DFT results

With PET-MAD-S 1.6+D3(BJ) (machine-learned potential), we obtain for LaOBiS2 [P4/nmm, #129] (+1.5% uniaxial strain along [110]) a V/N of 22.6 Å³ per atom.

Calculations on B5AlN6 [R3] (+1% uniaxial strain along [0001]) with PBE yield a mean transverse strain ε_trans of -0.126 %.

Calculations on AlPt2O4 [Fd-3m, #227] (on the lattice of Ni2AlO4) with HSE06 yield a computed E_gap of 0.00 eV.

Calculations on Zr4TiC2N3 [I4/mmm] with SevenNet-0 (machine-learned potential) yield an elastic stiffness constant C44 of 95.95 GPa, a VRH Poisson's ratio of 0.272, a polycrystalline P-wave velocity of 7.720 km/s, a vt (polycrystal) of 4.320 km/s and a θD^el of 623.5 K.